WC (tungsten carbide) in P-6m2, hexagonal, randomly placed C vacancies, 24% of C sites, equivalent to 11.8 per 100 total lattice sites / r2SCAN on PBEsol geometries / estimated relative weight of W states in the Fermi-level PDOS 94 % / estimated relative weight of C states in the Fermi-level PDOS 6 %
VSi2 in P6222, randomly placed Si atoms on V sites, 3.2 per 100 lattice sites, or 10% of the V sites / r2SCAN on PBEsol geometries / estimated relative weight of V states in the Fermi-level PDOS 90 % / estimated relative weight of Si states in the Fermi-level PDOS 10 %
amorphous Co20Si80 (a-Co20Si80), quenched from the melt / r2SCAN on PBEsol geometries (remark: not fully relaxed; a learned potential made the glass) / approximate cobalt share of the summed partial densities of states at the Fermi energy 61 % / approximate silicon share of the summed partial densities of states at the Fermi energy 39 %
Cu (copper) in Fm-3m, cubic, randomly placed interstitial O atoms, N_defects/N_sites = 12.0/100 / r2SCAN on PBEsol geometries / estimated relative weight of Cu states in the Fermi-level PDOS 91 % / estimated relative weight of O states in the Fermi-level PDOS 9 %